Computed values

ordered Ge₀.₂₅Si₀.₇₅C (I4̄2m, #121), temperature: 300
functional: r²SCAN
κL along c at room temperature (r2SCAN-BTE): 178.58 W/m·K

In₆HfS₈ (Fm3̄m, #225)
functional: r2SCAN+rVV10
shear elastic modulus: 8 GPa
E: 23 GPa

CuCd₂Se₂I (P3m1, #156)
functional: r²SCAN
bulk elastic modulus: 46 GPa

burnt lime (Cmcm, #63)
functional: HSE06
ΔHf: -2.94 eV/atom
measured: CaO (Fm-3m): formation enthalpy -635.09 kJ/mol

AuInAl (R3̄m, #166)
functional: r²SCAN
shear elastic modulus: 33 GPa
E: 89 GPa

NaCuInAlTe₄ (I4̄, #82)
functional: r2SCAN+rVV10
orientation-averaged dn/dp: -11.26 10⁻³ per GPa
max. stress optical coefficient (SOC): 73.4 per TPa
maximum acousto-optical figure of merit n⁶p²/(ρv³) for longitudinal sound waves: 51.44 10⁻¹⁵ s³/kg
highest value of the Brillouin figure n⁷p²/(ρv): 247.2 10⁻⁹ m² s/kg

TlCu₃O₂ (I4/mmm, #139)
functional: r2SCAN+U
shear elastic modulus: 14 GPa
E: 37 GPa

ordered Ta₀.₇₅Nb₀.₂₅C (R3̄m, #166)
functional: r²SCAN
average volume per atom: 11.2 A^3/atom